In the lab, Ca3Si4 (P63/m) shows a band gap of 0.63 eV (indirect; film composition close to Ca3Si4). Within HSE06, hexagonal Ca₃Si₄ [P6₃/m, no. 176] is found to have a calculated smallest direct gap of 0.80 eV and a calculated fundamental gap including spin–orbit effects of 0.72 eV.
BaHo2ZnO5 [Pnma] was studied in HSE06 (remark: 4f levels left out), where its calculated smallest direct gap equals 4.68 eV.